Calculated properties

Crystal & Symmetry & Case & Theory & Remark & Result \\
\hline
MoCrPt6 & P4/mmm & +3% biaxial strain in the (100) plane & PBEsol+DMFT & - & long-time d-shell moment in the paramagnet (maximum over sites) 4.023 μ_B; maximum instantaneous local moment of a d shell 4.160 μ_B \\
titanium aluminum sulfide (TiAlS3) & Pnma, no. 62 & - & PBEsol+DMFT & - & long-time d-shell moment in the paramagnet (maximum over sites) 0.861 μ_B; maximum instantaneous local moment of a d shell 1.531 μ_B; quasiparticle mass enhancement 2.509 \\
gadolinium copper sulfide (Gd2Cu2S5) & P42/m, no. 84 & - & PBEsol+DMFT & - & long-time d-shell moment in the paramagnet (maximum over sites) 0.036 μ_B; maximum instantaneous local moment of a d shell 0.471 μ_B; quasiparticle mass enhancement 1.018 \\
Cr-Co compound CrCo & Pm-3m, no. 221 & constrained to the CrAl lattice & PBEsol+DMFT & - & long-time d-shell moment in the paramagnet (maximum over sites) 3.840 μ_B; maximum instantaneous local moment of a d shell 4.029 μ_B \\
calcium vanadium chromium boride (CaVCrB6) & Imm2, no. 44 & - & PBEsol+DMFT & - & long-time d-shell moment in the paramagnet (maximum over sites) 0.255 μ_B; maximum instantaneous local moment of a d shell 1.889 μ_B; quasiparticle mass enhancement 1.185 \\
Ti3B2O & C2/m, no. 12 & - & PBEsol+DMFT & - & long-time d-shell moment in the paramagnet (maximum over sites) 0.061 μ_B; maximum instantaneous local moment of a d shell 1.513 μ_B; quasiparticle mass enhancement 1.091 \\
manganese molybdenum nitride (Mn2MoN) & R3m, no. 160 & biaxially strained by +2% in the (11-20) plane & PBEsol+DMFT & - & long-time d-shell moment in the paramagnet (maximum over sites) 1.421 μ_B; maximum instantaneous local moment of a d shell 2.457 μ_B; quasiparticle mass enhancement 2.340 \\
ordered Hf0.5Zr0.5CoNiZn & P-4m2, no. 115 & - & PBEsol+DMFT & - & long-time d-shell moment in the paramagnet (maximum over sites) 0.317 μ_B; maximum instantaneous local moment of a d shell 1.416 μ_B; quasiparticle mass enhancement 1.396 \\
zirconium tungsten titanium carbide (Zr2W3TiC6) & P4mm, no. 99 & - & PBEsol+DMFT & - & long-time d-shell moment in the paramagnet (maximum over sites) 0.024 μ_B; maximum instantaneous local moment of a d shell 1.512 μ_B; quasiparticle mass enhancement 1.014 \\
CsRbMgFeH6 & P3m1 & - & PBEsol+DMFT & - & long-time d-shell moment in the paramagnet (maximum over sites) 0.034 μ_B; maximum instantaneous local moment of a d shell 1.245 μ_B \\
titanium zinc bromide (Ti2ZnBr4) & C2/m, no. 12 & - & PBEsol+DMFT & - & long-time d-shell moment in the paramagnet (maximum over sites) 0.231 μ_B; maximum instantaneous local moment of a d shell 1.607 μ_B \\
magnesium ruthenium oxide (MgRuO4) & I41/amd, no. 141 & - & PBEsol+DMFT & - & long-time d-shell moment in the paramagnet (maximum over sites) 0.997 μ_B; maximum instantaneous local moment of a d shell 1.827 μ_B \\
Co-Fe-Pd-Ni compound Co3FePdNi3 & P4mm, no. 99 & - & PBEsol+DMFT & - & long-time d-shell moment in the paramagnet (maximum over sites) 2.428 μ_B; maximum instantaneous local moment of a d shell 2.706 μ_B \\
Ru-Fe-Co-Ga compound RuFeCoGa & P-42m, no. 111 & - & PBEsol+DMFT & - & long-time d-shell moment in the paramagnet (maximum over sites) 2.574 μ_B; maximum instantaneous local moment of a d shell 2.796 μ_B \\
vanadium silver selenide (V6AgSe8) & R-3, no. 148 & - & PBEsol+DMFT & - & long-time d-shell moment in the paramagnet (maximum over sites) 0.732 μ_B; maximum instantaneous local moment of a d shell 2.006 μ_B; quasiparticle mass enhancement 1.770 \\
Ti-Fe-In compound TiFe2In & P4/mmm, no. 123 & - & PBEsol+DMFT & - & long-time d-shell moment in the paramagnet (maximum over sites) 0.667 μ_B; maximum instantaneous local moment of a d shell 1.836 μ_B; quasiparticle mass enhancement 1.939 \\
copper vanadium oxide (Cu3VO4) & P-3m1, no. 164 & - & PBEsol+DMFT & - & long-time d-shell moment in the paramagnet (maximum over sites) 0.000 μ_B; maximum instantaneous local moment of a d shell 1.538 μ_B \\
C11H15CuCl2N2O2 & P1 & - & PBEsol+DMFT & - & long-time d-shell moment in the paramagnet (maximum over sites) 0.032 μ_B; maximum instantaneous local moment of a d shell 0.741 μ_B \\
Ti2CrIr2CuGa2 & P-4m2 & +1% uniaxial strain along [100] & PBEsol+DMFT & - & long-time d-shell moment in the paramagnet (maximum over sites) 1.462 μ_B; maximum instantaneous local moment of a d shell 2.392 μ_B; quasiparticle mass enhancement 2.163 \\
Cu-Fe compound Cu7Fe & Fm-3m, no. 225 & - & PBEsol+DMFT & not the ground state & long-time d-shell moment in the paramagnet (maximum over sites) 2.341 μ_B; maximum instantaneous local moment of a d shell 2.554 μ_B \\
HfZr2Ni4Ge4 & Immm & +1% uniaxial strain along [100] & PBEsol+DMFT & - & long-time d-shell moment in the paramagnet (maximum over sites) 0.059 μ_B; maximum instantaneous local moment of a d shell 1.001 μ_B; quasiparticle mass enhancement 1.200 \\
NbS & P-6m2 & +1.5% biaxial strain in the (0001) plane & PBEsol+DMFT & - & long-time d-shell moment in the paramagnet (maximum over sites) 0.111 μ_B; maximum instantaneous local moment of a d shell 1.721 μ_B; quasiparticle mass enhancement 1.122 \\
yttrium cobalt copper sulfide (Y4CoCuS2) & Amm2, no. 38 & biaxially strained by -3% in the (001) plane & PBEsol+DMFT & - & long-time d-shell moment in the paramagnet (maximum over sites) 0.319 μ_B; maximum instantaneous local moment of a d shell 1.455 μ_B; quasiparticle mass enhancement 1.178 \\
LiZrCoPb & P42/mmc & - & PBEsol+DMFT & - & long-time d-shell moment in the paramagnet (maximum over sites) 0.426 μ_B; maximum instantaneous local moment of a d shell 1.455 μ_B; quasiparticle mass enhancement 1.695 \\
Nb-Al-Pb compound Nb6AlPb & Pm-3, no. 200 & - & PBEsol+DMFT & - & long-time d-shell moment in the paramagnet (maximum over sites) 0.171 μ_B; maximum instantaneous local moment of a d shell 1.746 μ_B; quasiparticle mass enhancement 1.145 \\
Y-Ru-Al-Sn compound YRu3AlSn & P6/mmm, no. 191 & - & PBEsol+DMFT & - & long-time d-shell moment in the paramagnet (maximum over sites) 0.272 μ_B; maximum instantaneous local moment of a d shell 1.507 μ_B; quasiparticle mass enhancement 1.331 \\
MgNi2Ga & Fm-3m & - & PBEsol+DMFT & - & long-time d-shell moment in the paramagnet (maximum over sites) 0.082 μ_B; maximum instantaneous local moment of a d shell 0.926 μ_B; quasiparticle mass enhancement 1.294 \\
cubic perovskite BaNbO3 & Pm-3m, no. 221 & - & PBEsol+DMFT & - & long-time d-shell moment in the paramagnet (maximum over sites) 0.183 μ_B; maximum instantaneous local moment of a d shell 1.487 μ_B; quasiparticle mass enhancement 1.236 \\
Mn3FePb2F12 & C2 & - & PBEsol+DMFT & - & long-time d-shell moment in the paramagnet (maximum over sites) 4.914 μ_B; maximum instantaneous local moment of a d shell 4.922 μ_B \\
Co-Ni compound Co3Ni & P63/mmc, no. 194 & -0.8% strain applied along the [1-100] axis & PBEsol+DMFT & - & long-time d-shell moment in the paramagnet (maximum over sites) 0.842 μ_B; maximum instantaneous local moment of a d shell 1.621 μ_B; quasiparticle mass enhancement 2.316 \\
Be3MoN3 & Cmcm & - & PBEsol+DMFT & - & long-time d-shell moment in the paramagnet (maximum over sites) 0.205 μ_B; maximum instantaneous local moment of a d shell 1.706 μ_B; quasiparticle mass enhancement 1.141 \\
D019 Fe3Sn & - & - & PBEsol+DMFT & - & long-time d-shell moment in the paramagnet (maximum over sites) 1.885 μ_B; maximum instantaneous local moment of a d shell 2.382 μ_B; quasiparticle mass enhancement 5.135 \\